Calculations on a neutral Zr vacancy defect (site 3 of 5) in Hf2Zr5C3N4 (Cm, No. 8) (cell size N_atoms = 42) with HSE06 yield a density of states within about 0.4 eV of the Fermi level of 0.181 states/eV per atom.